Crystal  System  Functional  Remark  Result
Si vacancy with added H near the interface of SiO₂ on the polar faces of 4H-SiC  distance from interface 1 0.7 Å, within 4H-SiC, (0001) Si-face in contact with SiO₂  HSE06  one site in one model; a broken-symmetry spin state  net magnetic moment (spin only) in charge state -1 0.00 Bohr magnetons; closest-neighbor bond length of the H atom, to C, charge state -1 1.097 Å; net atomic charge on the H atom from IAO population analysis, charge state -1 0.20 e; largest atomic Hirshfeld spin population, on C, charge state -1 0.58 Bohr magnetons
Si dangling bond (backed by three O) with As in place of the Si near the interface of SiO2 on Si0.75Ge0.25(110) strained to Si  4.3 Å from interface 2 on the amorphous SiO₂ side  HSE06  one site in one model  net magnetic moment (spin only) in charge state 0 0.00 Bohr magnetons; closest-neighbor bond length of the As atom, to O, charge state 0 1.735 Å; net atomic charge on the As atom from IAO population analysis, charge state 0 1.36 e